{"formula": "La3YN", "sg": "Pm-3m", "xc": "GGA-PBEsol", "cell volume per atom [Å³ per atom]": 27.1}
{"formula": "Si5C3Ge2", "sg": "Imm2", "xc": "GGA-PBE", "cell volume per atom [Å³ per atom]": 13.7}
{"formula": "AlBN2", "sg": "Imm2", "case": "+0.8% [010] uniaxial strain", "xc": "PBE+D3(BJ)", "cell volume per atom [Å³ per atom]": 9.7}
{"formula": "GeSiCSn", "sg": "P3m1", "case": "+2.4% [0001] uniaxial strain", "xc": "PBE+D3(BJ)", "cell volume per atom [Å³ per atom]": 19.0}